Simulation summary

When atomic F_ads on the (111) face of Cu in Fm-3m, cubic (unreconstructed, with the A step (close-packed, with a square microfacet), on the vicinal (557) surface with terraces 12.4 Å wide, one F per 7.6 Å of step) is calculated with RPBE on rescaled PBEsol geometries (remark: not checked against measurements), the step-edge binding energy E_b (most favourable terrace site to most favourable step site, positive for attraction to the step) is 0.40 eV, the change in step line energy upon F segregation from the terrace to the step edge is -51 meV/Å, the log₁₀ of the step/terrace Boltzmann population ratio per site at 25 °C (lowest-energy site of each, dilute limit) is 6.8, the log₁₀ of the step/terrace Boltzmann population ratio per site at 200 °C (lowest-energy site of each, dilute limit) is 4.3 and the log₁₀ of the step/terrace Boltzmann population ratio per site at 400 °C (lowest-energy site of each, dilute limit) is 3.0.